1. (111)-oriented rock-salt YS surface, terminated by a half-occupied layer of S over Y: r2SCAN surface energy σ 1.17 J/m²
2. (010)-oriented Sm3Ru surface in Pnma, terminated by Sm over SmRu: r2SCAN E_vac − EF 2.63 eV
3. Zn3BeO4 in Pmn21, hydrogen interstitial: HSE06 (remark: further charges may be stable) (+1/-1) thermodynamic transition level above the valence band edge 3.34 eV, (+1/-1) thermodynamic transition level below the conduction band edge 0.14 eV
4. AgHg2AlTe4 in I-42m: r2SCAN+rVV10 closest Al–Te contact distance 2.63 Å, closest Ag–Te contact distance 2.78 Å, closest Hg–Te contact distance 2.82 Å
5. SI2O6 in C2/c: r2SCAN+rVV10 with HSE06 band edges (remark: only lower bounds) p-type pinning energy E_pin(p) − E_VBM 0.37 eV
6. wurtzite AlN in P63mc, pair made of calcium on the aluminum site and oxygen on the nitrogen site: HSE06 (remark: shallow levels aren't counted) highest thermodynamically stable charge state 1 e, minimum stable charge 0 e
7. PtS2 in R-3m, Pt vacancy, in the growth that favours it most: r2SCAN+rVV10 with HSE06 band edges formation energy with the Fermi level at midgap 2.86 eV
8. (0001)-oriented HoAu3Al7 surface in R-3c, terminated by a half-occupied layer of Ho over 3 Al: r2SCAN E_vac − EF 3.98 eV
9. (111)-oriented full-Heusler Ni2HfSn surface in Fm-3m, terminated by a half-occupied layer of Sn over Ni: r2SCAN shift of the outer Sn atoms toward the vacuum, relative to the slab midplane -0.11 Å
10. Ba3Sr3Sb2N2 in P63/mmc, potassium on the barium site: r2SCAN+rVV10 with HSE06 band edges (0/-1) thermodynamic transition level above the valence band edge 0.00 eV, (0/-1) thermodynamic transition level below the conduction band edge 1.34 eV
11. diamond cubic Si in Fd-3m, pair made of boron at a substitutional site and phosphorus at a substitutional site: r2SCAN binding energy of the complex (energy released on pairing) for (B(Si)–P(Si))[0] formed from B(Si)[-1] + P(Si)[+1] 0.30 eV
12. SrZnAsF in P4/nmm, antisite arsenic on the fluorine sublattice: r2SCAN with HSE06 band edges unpaired electron number in the q = +2 state 0.00, unpaired electron number in the q = +1 state 1, unpaired electron number in the q = 0 state 0.00, unpaired electron number in the q = -1 state 1
13. zinc-blende AlP in F-43m, titanium on the aluminum site: r2SCAN with HSE06 band edges unpaired electron number in the q = +1 state 0.00, unpaired electron number in the q = 0 state 1, unpaired electron number in the q = -1 state 2
14. M'-LuTaO4 in P2/c, O vacancy, site 4g at 0.27 0.43 -0.0: DD-RSH-CAM (remark: further charges may be stable) (+2/0) thermodynamic transition level above the valence band edge 4.56 eV, (+2/0) thermodynamic transition level below the conduction band edge 2.40 eV, (0/-1) thermodynamic transition level above the valence band edge 5.80 eV, (0/-1) thermodynamic transition level below the conduction band edge 1.15 eV, (-1/-2) thermodynamic transition level above the valence band edge 6.09 eV, (-1/-2) thermodynamic transition level below the conduction band edge 0.86 eV
15. (001)-oriented CaMgGe surface in Pnma, terminated by Ca over Ge: r2SCAN directionally averaged tensile surface stress 0.1 N/m
16. (001)-oriented Y3In5 surface in Cmcm, terminated by In over 2 Y: r2SCAN E_vac − EF 3.80 eV
17. LuY3O6 in C2, zirconium on the yttrium site, site 4c at 0.22 0.53 0.47, in the growth that favours it most: r2SCAN with HSE06 band edges formation energy with the Fermi level at midgap -1.43 eV
18. hexagonal Pd2Ge in P-62m, neutral Pd vacancy, site 3f at 0.39 0 0, Pd-rich: r2SCAN formation energy E_f 1.21 eV
19. (110)-oriented Ba3Sn5 surface in Cmcm, terminated by Sn over Ba: r2SCAN E_vac − EF 2.90 eV
20. (011)-oriented Ti6Mn5Si surface in Pmmn, terminated by Si over 2 Ti: r2SCAN directionally averaged tensile surface stress 0.0 N/m
21. Cu2ZnSiSe2S2 in Fmm2, (010) surface, ending in half a plane of Cu over Se, from the bulk band edges: r2SCAN electron affinity 4.21 eV
22. Nb10C7 in C2/m, neutral vacancy on the carbon sublattice, site 4g at 0 0.4 0, C-rich: r2SCAN unrelaxed defect formation energy 1.82 eV, total moment difference (final − initial) 0.0 μB
23. (102)-oriented Te2O5 surface in P21, terminated by TeO over 3 O, from the bulk band edges: HSE06 electron affinity 4.71 eV
24. m-ZrO2, pair made of chlorine on the oxygen site and the hydrogen interstitial: PBE0 binding energy of the complex (energy released on pairing) for (Cl(O)–H(i))[+2] formed from Cl(O)[+1] + H(i)[+1] 0.06 eV, binding energy of the complex (energy released on pairing) for (Cl(O)–H(i))[0] formed from Cl(O)[+1] + H(i)[-1] 0.44 eV, binding energy of the complex (energy released on pairing) for (Cl(O)–H(i))[-1] formed from Cl(O)[0] + H(i)[-1] 0.37 eV